## In2Cu2MgS5 [Cm], (010) surface, 7.9 Å thick layer
DFT (r2SCAN) results
surface energy σ: 0.55 J m-2

## L10 NiFe [P4/mmm], (110) surface, 10.5 Å thick layer
MACE-MPA-0 (machine-learned potential) results
surface energy σ: 2.58 J m-2

## Zn3Be2Se5 [R3m], (11-20) surface, 7.7 Å thick layer
MACE-MPA-0 (machine-learned potential) results
surface energy σ: 0.27 J m-2

## Ir2RuW3 [P4/mmm], (101) surface, 8.0 Å thick layer
vdW-DF-C09 results
remark: doubtful: it includes the strain energy of another functional's geometry
surface energy σ: 4.00 J m-2

## PtRh4Ta5 [P4/mmm], (110) surface, 8.0 Å thick layer
hybrid DFT (HSE06) results
remark: doubtful: it includes the strain energy of another functional's geometry
surface energy σ: 2.90 J m-2

## CaTiN2 [Pmmn], (100) surface, 7.2 Å film
DFT (LDA) results
remark: doubtful: it includes the strain energy of another functional's geometry
surface energy σ: 1.41 J m-2

## AlGaFe [I4mm], (110) surface, 10.7 Å thick layer
SevenNet-l3i5 (machine-learned potential) results
surface energy σ: 1.28 J m-2

## CaZnP [C2/m], (001) surface, 6.3 Å film
DFT (r2SCAN) results
surface energy σ: 0.56 J m-2

## Cs2LiFeCl6 [Fm-3m], (110) surface, 7.1 Å film
hybrid DFT (HSE06) results
remark: not the ground state
surface energy σ: 0.13 J m-2

## barium disilicide [C2/m], (010) surface, 4.2 Å thick layer
PET-MAD-S 1.6 (machine-learned potential) results
surface energy σ: 0.59 J m-2

## CuMoTiHf [P4mm], (110) surface, 4.6 Å thick layer
hybrid DFT (HSE06) results
remark: doubtful: it includes the strain energy of another functional's geometry
surface energy σ: 2.01 J m-2

## LaOBr [P4/nmm], (101) surface, 14.3 Å film
DFT (r2SCAN) results
surface energy σ: 0.84 J m-2

## PdSrTe [P-6m2], (11-20) surface, 4.6 Å thick layer
DFT (r2SCAN) results
surface energy σ: 0.66 J m-2

## BaSbAsO6 [P312], (11-20) surface, 7.7 Å thick layer
DFT (r2SCAN) results
surface energy σ: 0.97 J m-2

## V3C [Pnma], (010) surface, 6.5 Å thick layer
DFT (PBEsol) results
surface energy σ: 3.40 J m-2

## Au2GeSb [Pmmn], (001) surface, 14.8 Å thick layer
rev-vdW-DF2 results
remark: doubtful: it includes the strain energy of another functional's geometry
surface energy σ: 0.53 J m-2

## AlIn2N2As [Imm2], (100) surface, 5.5 Å thick layer
hybrid DFT (HSE06) results
remark: doubtful: it includes the strain energy of another functional's geometry
surface energy σ: 1.03 J m-2

## Sn2Ag2Ba3 [C2/m], (010) surface, 4.9 Å thick layer
hybrid DFT (HSE06) results
remark: doubtful: it includes the strain energy of another functional's geometry
surface energy σ: 0.56 J m-2

## PdSr2 [Pnma], (001) surface, 19.3 Å thick layer
optPBE-vdW results
remark: doubtful: it includes the strain energy of another functional's geometry
surface energy σ: 0.51 J m-2

## Ni4YbAs2 [P4_2/mnm], (001) surface, 5.5 Å thick layer
r2SCAN+rVV10 results
remark: doubtful: it includes the strain energy of another functional's geometry
surface energy σ: 1.90 J m-2

## V2Ti [I4/mmm], (110) surface, 8.6 Å thick layer
PET-MAD-S 1.6 (machine-learned potential) results
surface energy σ: 2.35 J m-2

## titanium diselenide [Fd-3m], (001) surface, 10.0 Å thick layer
r2SCAN+SOC results
remark: doubtful: it includes the strain energy of another functional's geometry
surface energy σ: 0.39 J m-2

## RuTaSi [P2_1/m], (010) surface, 7.4 Å thick layer
DFT (r2SCAN) results
surface energy σ: 2.90 J m-2

## Ga3Cu3Rh [P6_3/m], (0001) surface, 4.1 Å thick layer
PET-MAD-S 1.6 (machine-learned potential) results
surface energy σ: 1.21 J m-2